gas-phase reaction BCl3(thf) → BCl3 + THF, thf: tetrahydrofuran
functional: a collision-limit estimate on ωB97M(2)//PBE0-D3(BJ)
remark: not checked against measurements
upper-bound log10 k(p→∞) at 200 °C, with k in s⁻¹: 10.3
upper-bound log10 k(p→∞) at 300 °C, with k in s⁻¹: 11.7
upper-bound log10 k(p→∞) at 400 °C, with k in s⁻¹: 12.7

gaseous Cu(OAc)
functional: PBE0-D3(BJ)
smallest Cu-O interatomic distance, central atom to ligand: 2.041 Å
max. Cu-O bond length (central atom to ligand): 2.044 Å
IAO atomic charge at the Cu center: 0.69 e
net Bader charge on the Cu center: 0.68 e

zinc oxide, Zn-site Fe ($\mathrm{Fe_{Zn}}$), charge +1, 5 unpaired electrons, no free-carrier scattering, 1e20 defects/cm³, averaged over directions
functional: PBEsol (partly with r²SCAN force constants) + T-matrix and Boltzmann transport
remark: the same calculation in r2SCAN missed its lab check on dopants that give free carriers; the defect's scattering is probably a little low; leaves out scattering by the defect's spin or reorientation
lattice thermal conductivity at 300 K with defect scattering from force-constant changes only: 43.6 W/m·K

ruthenium interstitial in amorphous Ta$_{50}$C$_{25}$N$_{25}$, relaxed from the largest voids, mean over sites
functional: r²SCAN
remark: not checked against measurements; a learned potential made the glass; the glass settled further at some sites
dissolution energy relative to bulk Ru: 0.38 eV

amorphous 3:1:1 indium-gallium-zinc oxide, 11 non-hydroxyl O atoms (those within 4 Å of the defect) at interstitial H (charge +1; as a hydroxyl; nearest metals In at 2.6 Å, In at 2.7 Å, In at 2.8 Å, Ga at 2.8 Å and In at 3.0 Å)
functional: r²SCAN
remark: not checked against measurements; a learned potential made the glass; without the cell's charged background, about 0.2 eV higher per unit of positive charge
initial-state contribution to the mean oxygen 1s binding-energy shift from the same atoms in the absence of the defect: 0.13 eV

hydroxylated monoclinic ZrO2(-111), with 4.5 bridging OH per nm², carrying the product of O-H* + Ru(tmm)(CO)3 → O-Ru(CO)3(tmm·H)*, reaction Ru(CO)3(tmm·H)* + H2 → Ru(CO)2(tmm·H)(H2)* + CO, 1.33 nm² cell
functional: HSE06-D3(BJ)//r²SCAN+rVV10
remark: not checked against measurements; a lower path may exist; the ligand could probably leave far faster unaided
surface reaction barrier starting from the adsorbed state: 0.99 eV
E$_{TS}$ relative to the separated reactants: 0.84 eV

clean (111) surface of rhodium, C atom (bonded to H and 2 C, and to Rh of the surface; one of 6 alike) of intact adsorbed benzene, coverage 1.01 per nm²
functional: PBEsol ΔSCF on r²SCAN+rVV10 geometries
remark: its lab check passed, but had no case like this
C 1s core-level binding energy (CLBE, Fermi-level reference, aligned to one measured peak): 284.36 eV

gas-phase reaction AsBr3 → AsBr2 + Br
functional: ωB97M-V//PBE0-D3(BJ)
bond strength as the dissociation enthalpy at T = 298 K: 233.6 kJ/mol
ΔG (298 K, 1 bar): 192 kJ/mol
ΔG (500 K, 1 bar): 164 kJ/mol
ΔG (700 K, 1 bar): 135 kJ/mol

MgCp2 adsorbed on hydroxylated α-Al2O3(0001), with 15.3 bridging OH per nm², coverage 0.73 per nm², intact
functional: rev-vdW-DF2//r²SCAN+rVV10
remark: not checked against measurements; partly dissociated, with a bond stretched by over 18%
adsorption energy (negative if bound): -0.71 eV

magnesium oxide, O-site N ($\mathrm{N_{O}}$), charge +2, spin 1/2, about C2v symmetry, nucleus: O with 1 N at 1.46 Å and 4 Mg at 1.98 to 2.29 Å, 1.46 Å from the atom with the most spin
functional: r²SCAN on HSE06 geometries
remark: this charge is never the stable one; in a test radical the isotropic part was over 25% off the all-electron value
¹⁷O hyperfine coupling (A$_{xx}$ + A$_{yy}$ + A$_{zz}$)/3: -21.8 MHz
uniaxial hyperfine constant b of the oxygen-17 nucleus (A∥ = a + 2b): -22.8 MHz

V_O defect in amorphous Ga-Zn oxide, Ga/Zn = 5/1, 174-atom sample no. 2, Fermi level at the conduction band minimum, against ½O2
functional: DD-PBE0
remark: a learned potential made the glass; not checked against measurements
minimum formation energy among the sites for charge +2: 4.55 eV
minimum formation energy among the sites for charge 0: 3.08 eV

the gas-phase reaction SF4 → SF3 + F
functional: a collision-limit estimate on PBE0-D3(BJ)
remark: not checked against measurements
upper-bound log10 k(p→∞) at 200 °C, with k in s⁻¹: -23.5
upper-bound log10 k(p→∞) at 300 °C, with k in s⁻¹: -16.2
upper-bound log10 k(p→∞) at 400 °C, with k in s⁻¹: -11.1